DFT results

CaSiN2 in I-42d was studied in HSE12, where its calculated smallest direct gap equals 6.011 eV and its hole mass (harmonic mean over directions) equals 1.192 m_e. Experiment gives CaSiN2 (orthorhombic, Pbca) an optical gap of 4.16 eV (approximate value, diffuse reflection spectrum).
La₃Li₃Sb₄ in I4̄3d, #220 was studied in GW (G0W0@HSE06), where its calculated smallest direct gap equals 0.559 eV.